Simulation summary

GGA-PBEsol gives ordered Zr0.5Ti1.5NbSb in No. 107 a volume of 18.3 Å³ per atom.
GGA-PBEsol predicts that CsCuCdS2 in No. 67 has a volume of 26.0 Å³ per atom.
r²SCAN gives Mn5Ni in P-62m a volume of 10.3 Å³ per atom.
GGA-PBEsol predicts that Hf5ZrFe8In2 in C2/m has a volume of 14.7 Å³ per atom.
HSE predicts that ordered In0.8Al0.2As0.1P0.1Sb0.8 in No. 21 has a volume of 32.1 Å³ per atom.
HSE gives Cs2AgAuCl2Br4 in I4/mmm a volume of 35.0 Å³ per atom.
PET-MAD-S 1.6 (machine-learned potential) predicts that BeZn3Te3S in No. 160 has a volume of 24.6 Å³ per atom.
r²SCAN predicts that AgBiOSe in No. 129 has a volume of 19.1 Å³ per atom.